{"compound": "4H-SiC", "space_group": "P63mc", "system": "vacancy of Si next to interstitial F, 4H polytype, charge -1, spin 1, on the hexagonal site of Si, about Cs symmetry, nucleus: C with 4 Si at 1.87 to 1.90 Å, 2.89 Å from the atom with the most spin, mean of 2 alike", "method": "DD-PBE0 on HSE06 geometries", "isotropic ¹³C hyperfine coupling a [MHz]": 7.34, "axial ¹³C hyperfine coupling b (A∥ = a + 2b) [MHz]": 1.49, "net spin on the atom (in its Voronoi cell) [electrons]": 0.027}